Calculations on an In atom (neighbours O at 2.05, 2.15, 2.16, 2.21, 2.22 and 2.25 Å; nearest metal Ga at 3.01 Å) in melt-quenched amorphous InGaZnO4 (quench rate 3 K/ps) (quenched sample no. 4, free of defects) with r2SCAN ΔSCF (remark: not checked against measurements; a learned potential made the glass) yield an In 3d chemical shift in binding energy, referenced to the average of all In sites in the defect-free film of -0.07 eV.